Formula; Case; Theory; Remark; Average nearest-neighbour bond length in cation plane 1 counted inwards from the surface (mean of upper and lower faces) [Å]; Average nearest-neighbour bond length in cation plane 2 counted inwards from the surface (mean of upper and lower faces) [Å]
a free-standing (101) film of 4 cation layers cut from anatase (I41/amd) TiO2; 2×1 cell, with 1 × (O replaced by 2 Cl) on each face per 39 Å² cell; r2SCAN+rVV10; not checked against measurements; 1.964; 1.942